Simulation summary

Experiment gives SrMg3SiN4 (I41/a) an optical gap of 3.9 eV (tetragonal, UCr4C4-type).
Task: estimate the HSE06 result for SrMg₃SiN₄ (space group I4₁/a, No. 88).
Answer: calculated band-gap energy 3.76 eV

Q: What does r2SCAN give for a dilute Sn solute in Co7Ni (space group Fm-3m)?
A: The Sn solution enthalpy is 1.02 eV, the solution enthalpy ΔH_sol of Sn at the solid solubility limit is 1.43 eV and the ΔV_rel(Sn) is 8.6 Å3.